With DFT-LDA, we obtain for polar orthorhombic (Pca21) ZrO<sub>2</sub> with Ba on 6.25% of the cation sites and W on 6.25% of the cation sites (zero stress, one Zr<sub>28</sub>Ba<sub>2</sub>W<sub>2</sub>O<sub>64</sub> special quasirandom structure (SQS)) (remark: not checked against measurements) a ⟨ε<sub>∞</sub>⟩ of 5.62.

Calculations on tetragonal (P42/nmc) Hf0.5Zr0.5O2 with Zn on 3.12% of the cation sites and compensating vacancies on 1.56% of the O sites (clamped to the polar phase's (111) plane at -2% biaxial strain, in its own lowest orientation, one quasi-random Zr16Hf15ZnO63 cell) with r2SCAN meta-GGA (remark: not checked against measurements; the tetragonal cell is distorted, and is tetragonal only on average) yield a ⟨ε<sub>∞</sub>⟩ of 4.77.

With DFT (PBEsol), we obtain for Nd-doped, O-deficient tetragonal ZrO<sub>2</sub> (P42/nmc) with Nd on 6.25% of cation sites and compensating vacancies on 1.56% of O sites (0% biaxial strain relative to the polar phase's (111) plane, lowest-energy orientation for this phase, one Zr<sub>30</sub>Nd<sub>2</sub>O<sub>63</sub> SQS cell) (remark: not checked against measurements; the tetragonal cell is distorted, and is tetragonal only on average) a ⟨ε<sub>∞</sub>⟩ of 5.49.

Calculations on tetragonal (P42/nmc) ZrO2 with Er on 6.25% of the cation sites and compensating vacancies on 1.56% of the O sites (clamped to the polar phase's (001) plane at 0% biaxial strain, in its own lowest orientation, one quasi-random Zr30Er2O63 cell) with DFT-LDA (remark: not checked against measurements) yield a ⟨ε<sub>∞</sub>⟩ of 5.47.

With DFT-LDA, we obtain for Ga-doped, O-deficient tetragonal Hf<sub>0.5</sub>Zr<sub>0.5</sub>O<sub>2</sub> (P42/nmc) with Ga on 6.25% of cation sites and compensating vacancies on 1.56% of O sites (-1% biaxial strain relative to the polar phase's (111) plane, lowest-energy orientation for this phase, one Hf<sub>15</sub>Zr<sub>15</sub>Ga<sub>2</sub>O<sub>63</sub> SQS cell) (remark: not checked against measurements; the tetragonal cell is distorted, and is tetragonal only on average) a ⟨ε<sub>∞</sub>⟩ of 5.29.

With DFT (PBEsol), we obtain for Be-doped, O-deficient tetragonal ZrO<sub>2</sub> (P42/nmc) with Be on 3.12% of cation sites and compensating vacancies on 1.56% of O sites (+2% biaxial strain relative to the polar phase's (111) plane, lowest-energy orientation for this phase, one Zr<sub>31</sub>BeO<sub>63</sub> SQS cell) (remark: not checked against measurements; the tetragonal cell is distorted, and is tetragonal only on average) a ⟨ε<sub>∞</sub>⟩ of 5.40.

Calculations on cation-anion co-doped m-ZrO<sub>2</sub> (P21/c), La on 12.5% of cation sites, F on 6.25% of anion sites (zero stress, one Zr<sub>28</sub>La<sub>4</sub>O<sub>60</sub>F<sub>4</sub> special quasirandom structure (SQS)) with DFT (PBEsol) (remark: not checked against measurements) yield a ⟨ε<sub>∞</sub>⟩ of 5.06.

With r2SCAN meta-GGA, we obtain for tetragonal (P42/nmc) Hf0.5Zr0.5O2 with Ge on 6.25% of the cation sites (clamped to the polar phase's (111) plane at +2% biaxial strain, in its own lowest orientation, one quasi-random Hf15Zr15Ge2O64 cell) (remark: not checked against measurements; the tetragonal cell is distorted, and is tetragonal only on average) a ⟨ε<sub>∞</sub>⟩ of 4.79.

With r2SCAN+rVV10, we obtain for Sc-doped, O-deficient tetragonal HfO<sub>2</sub> (P42/nmc) with Sc on 6.25% of cation sites and compensating vacancies on 1.56% of O sites (0% biaxial strain relative to the polar phase's (001) plane, lowest-energy orientation for this phase, one Hf<sub>30</sub>Sc<sub>2</sub>O<sub>63</sub> SQS cell) (remark: not checked against measurements; the tetragonal cell is distorted, and is tetragonal only on average) a ⟨ε<sub>∞</sub>⟩ of 4.68.

Calculations on polar orthorhombic (Pca21) HfO<sub>2</sub> with La on 6.25% of the cation sites and Ta on 6.25% of the cation sites (zero stress, one Hf<sub>28</sub>La<sub>2</sub>Ta<sub>2</sub>O<sub>64</sub> special quasirandom structure (SQS)) with DFT (PBEsol) (remark: not checked against measurements) yield a ⟨ε<sub>∞</sub>⟩ of 5.20.

Calculations on tetragonal (P42/nmc) Hf<sub>0.5</sub>Zr<sub>0.5</sub>O<sub>2</sub> co-doped with 12.5 at.% Al and 6.25 at.% W (cation basis) (zero stress, one Hf<sub>13</sub>Zr<sub>13</sub>Al<sub>4</sub>W<sub>2</sub>O<sub>64</sub> special quasirandom structure (SQS)) with r2SCAN meta-GGA (remark: not checked against measurements; the tetragonal cell is distorted, and is tetragonal only on average) yield a ⟨ε<sub>∞</sub>⟩ of 4.76.

With HSE06 hybrid DFT, we obtain for monoclinic ZrO<sub>2</sub> (P21/c) alloyed with Y and Ta at 12.5% and 12.5% of the metal sites, respectively (zero stress, one Zr<sub>24</sub>Y<sub>4</sub>Ta<sub>4</sub>O<sub>64</sub> special quasirandom structure (SQS)) (remark: not checked against measurements) a ⟨ε<sub>∞</sub>⟩ of 4.49.

Calculations on polar orthorhombic (Pca21) Hf0.5Zr0.5O2 with Ca on 6.25% of the cation sites and Nb on 12.5% of the cation sites (stress-free, one quasi-random Hf13Zr13Nb4Ca2O64 cell) with r2SCAN+rVV10 (remark: not checked against measurements) yield a ⟨ε<sub>∞</sub>⟩ of 5.03.

Calculations on polar orthorhombic (Pca21) HfO2 with La on 3.12% of the cation sites and Ta on 3.12% of the cation sites (stress-free, one quasi-random Hf30LaTaO64 cell) with DFT (PBEsol) (remark: not checked against measurements) yield a ⟨ε<sub>∞</sub>⟩ of 5.17.

With r2SCAN+rVV10, we obtain for tetragonal (P42/nmc) HfO<sub>2</sub> co-doped with 12.5 at.% In and 12.5 at.% Nb (cation basis) (zero stress, one Hf<sub>24</sub>In<sub>4</sub>Nb<sub>4</sub>O<sub>64</sub> special quasirandom structure (SQS)) (remark: not checked against measurements; the tetragonal cell is distorted, and is tetragonal only on average) a ⟨ε<sub>∞</sub>⟩ of 4.86.

With DFT (PBEsol), we obtain for tetragonal (P42/nmc) ZrO2 with Ge on 12.5% of the cation sites, with the dopants filling adjacent cation planes in turn, normal to the polar phase's c axis (stress-free, Zr28Ge4O64 cell) (remark: not checked against measurements) a ⟨ε<sub>∞</sub>⟩ of 5.45.

Calculations on the polar Pca2₁ phase of ZrO<sub>2</sub> with 9.38 cat.% Ti (zero stress, one Zr<sub>29</sub>Ti<sub>3</sub>O<sub>64</sub> special quasirandom structure (SQS)) with HSE06 hybrid DFT (remark: not checked against measurements) yield a ⟨ε<sub>∞</sub>⟩ of 4.76.

With r2SCAN+rVV10, we obtain for Ga-doped, O-deficient tetragonal ZrO<sub>2</sub> (P42/nmc) with Ga on 6.25% of cation sites and compensating vacancies on 1.56% of O sites (-3% biaxial strain relative to the polar phase's (001) plane, lowest-energy orientation for this phase, one Zr<sub>30</sub>Ga<sub>2</sub>O<sub>63</sub> SQS cell) (remark: not checked against measurements) a ⟨ε<sub>∞</sub>⟩ of 5.01.

With r2SCAN meta-GGA, we obtain for vacancy-compensated Sb-doped Hf<sub>0.5</sub>Zr<sub>0.5</sub>O<sub>2</sub> (monoclinic, P21/c) with 6.25% Sb on cation sites and 1.56% vacancies on O sites (zero stress, one Hf<sub>15</sub>Zr<sub>15</sub>Sb<sub>2</sub>O<sub>63</sub> special quasirandom structure (SQS)) (remark: not checked against measurements) a ⟨ε<sub>∞</sub>⟩ of 4.82.

With DFT (PBEsol), we obtain for polar orthorhombic (Pca21) HfO<sub>2</sub> with Si on 3.12% of the cation sites and Sn on 3.12% of the cation sites (zero stress, one Hf<sub>30</sub>SiSnO<sub>64</sub> special quasirandom structure (SQS)) (remark: not checked against measurements) a ⟨ε<sub>∞</sub>⟩ of 5.09.

Calculations on tetragonal (P42/nmc) ZrO<sub>2</sub> co-doped with 3.12 at.% La and 3.12 at.% Nb (cation basis) (zero stress, one Zr<sub>30</sub>LaNbO<sub>64</sub> special quasirandom structure (SQS)) with r2SCAN+rVV10 (remark: not checked against measurements) yield a ⟨ε<sub>∞</sub>⟩ of 5.12.

With r2SCAN meta-GGA, we obtain for titanium-doped tetragonal-phase ZrO<sub>2</sub> (P42/nmc), doping level 6.25% of cation sites (-1% biaxial strain relative to the polar phase's (001) plane, lowest-energy orientation for this phase, one Zr<sub>30</sub>Ti<sub>2</sub>O<sub>64</sub> SQS cell) (remark: not checked against measurements) a ⟨ε<sub>∞</sub>⟩ of 5.13.

Calculations on cation-anion co-doped m-ZrO<sub>2</sub> (P21/c), Al on 12.5% of cation sites, F on 6.25% of anion sites (zero stress, one Zr<sub>28</sub>Al<sub>4</sub>O<sub>60</sub>F<sub>4</sub> special quasirandom structure (SQS)) with DFT (PBEsol) (remark: not checked against measurements) yield a ⟨ε<sub>∞</sub>⟩ of 4.95.

Calculations on tetragonal (P42/nmc) Hf0.5Zr0.5O2 with N on 1.56% of the anion sites and F on 1.56% of the anion sites (zero stress, one Hf<sub>16</sub>Zr<sub>16</sub>O<sub>62</sub>NF special quasirandom structure (SQS)) with DFT (PBEsol) (remark: not checked against measurements) yield a ⟨ε<sub>∞</sub>⟩ of 5.39.